- P4₁2₁2 SiO₂ (101) grown on R3̄c Cr₂O₃ (0001): r2SCAN+rVV10 with HSE06 band edges Ev(SiO₂) - Ev(Cr₂O₃) -2.10 eV, Ec(SiO₂) - Ec(Cr₂O₃) 0.910 eV